Sn2AsTe(11-20) [R3m], 8.2 Å thick film by vdW-DF-cx (remark: doubtful: it includes the strain energy of another functional's geometry) => E_surf 0.6 J/m^2
BaCuCrAs2 [I-4m2], (100) surface, 6.1 Å film by PET-OMat-S (machine-learned potential) (remark: doubtful: the cells may differ in a second way, such as a distortion that only some of them made, so their differences needn't come from the stated change) => E_surf 0.8 J/m^2
NbZnGa [P4/nmm], (100) surface, 7.3 Å film by r2SCAN meta-GGA => E_surf 2.0 J/m^2
diiron silicide (Fe2Si) [P-3m1], (11-20) surface, 5.8 Å thick film by HSE06 hybrid DFT (remark: doubtful: it includes the strain energy of another functional's geometry) => E_surf 1.3 J/m^2
RhCu5(10-10) [R32], 5.1 Å thick film by MACE-MPA-0 (machine-learned potential) => E_surf 1.6 J/m^2
Co4NiIn5(110) [P4/mmm], 8.7 Å thick film by HSE06 hybrid DFT (remark: doubtful: it includes the strain energy of another functional's geometry) => E_surf 0.4 J/m^2
ZrCd [P4/nmm], (110) surface, 6.5 Å film by PET-OMAD-S (machine-learned potential) => E_surf 1.4 J/m^2
PdSnSe2(11-20) [R-3m], 3.9 Å thick film by r2SCAN meta-GGA => E_surf 0.3 J/m^2
CaPdCuGa2(100) [I-4m2], 4.2 Å thick film by r²SCAN+SOC => E_surf 1.1 J/m^2
ScRuNiZn [F-43m], (110) surface, 4.3 Å film by OFR2 (remark: doubtful: it includes the strain energy of another functional's geometry) => E_surf 1.5 J/m^2
BaZrO3 [R-3c], (11-20) surface, 5.9 Å film by PET-OMAD-S (machine-learned potential) => E_surf 1.1 J/m^2
ordered ZnS0.8Se0.2(100) [I-4m2], 7.7 Å thick film by DFT (PBEsol) => E_surf 0.5 J/m^2
Sc4WRu5(110) [P4/mmm], 4.4 Å thick film by HISS (remark: doubtful: it includes the strain energy of another functional's geometry) => E_surf 2.4 J/m^2
Tl2Cu2HfS4(010) [C2/m], 7.4 Å thick film by DFT-LDA (remark: doubtful: it includes the strain energy of another functional's geometry) => E_surf 0.7 J/m^2
NaHF2 [Pnnm], (001) surface, 10.3 Å film by SCAN+rVV10 (remark: doubtful: it includes the strain energy of another functional's geometry) => E_surf 0.4 J/m^2
Ti2AgAl3(11-20) [P3m1], 7.3 Å thick film by DFT (PBEsol) => E_surf 1.5 J/m^2